Computed values

* Sr2ZnO2Br2 [C2/m, no. 12]: DFT-PBEsol static dielectric constant 11.7
* BaSWO6 [P3, no. 143]: DFT-r2SCAN static dielectric constant 14.4
* La2Tl2SSe3 [P3m1, no. 156]: DFT-r2SCAN static dielectric constant 21.4
* HfZrSiGeO8 [I-4m2]: DFT-PBEsol static dielectric constant 13.7